Simulation summary

When neutral antisite aluminum on the magnesium sublattice (Al_Mg) (site 2 of 7) in AlMg14Sn in Amm2 (32-atom supercell) is calculated with WC (remark: doubtful), the density of states within about 0.4 eV of the Fermi level is 0.392 states/eV per atom.
When CMoTi in I41md is calculated with r2SCAN+D3(BJ)-ATM, the density of states within about 0.4 eV of the Fermi level is 0.613 states/eV per atom.
We ran r²SCAN on a chlorine-on-fluorine substitution (Cl_F) in elpasolite F6NaRb2Ti (1/24 substitution) (remark: doubtful: the cells may differ in a second way, such as a distortion that only some of them made, so their differences needn't come from the stated change) and found that its density of states within about 0.4 eV of the Fermi level is 0.186 states/eV per atom.
We ran GGA-PBEsol on a neutral lanthanum-site vacancy (V_La) (next to 2 Bi, 1 Co, 4 La and 3 Sn) in BiCoLa4Sn in P21/m (28-atom supercell) (remark: doubtful: it relaxed to a cell whose proportions differ from the given one's by over 8%) and found that its density of states within about 0.4 eV of the Fermi level is 0.674 states/eV per atom.
We ran SCAN+rVV10 on a lead-on-gallium substitution (Pb_Ga) (site 2 of 3) in Au3Ga4PdY2 in C222 (1/12 substitution) and found that its density of states within about 0.4 eV of the Fermi level is 0.437 states/eV per atom.
We ran DFT-LDA on a neutral oxygen-site vacancy (V_O) (next to 4 La) in La6O12Zr in R-3 (38-atom supercell) and found that its density of states within about 0.4 eV of the Fermi level is 0.859 states/eV per atom.
We ran HSEsol on a neutral tin-site vacancy (V_Sn) (next to 3 Ge and 1 Si) in Ge2Si5Sn in P3m1 (48-atom supercell) and found that its density of states within about 0.4 eV of the Fermi level is 0.119 states/eV per atom.
When a magnesium-on-indium substitution (Mg_In) in B1 InP (1/16 substitution) is calculated with r²SCAN, the density of states within about 0.4 eV of the Fermi level is 0.475 states/eV per atom.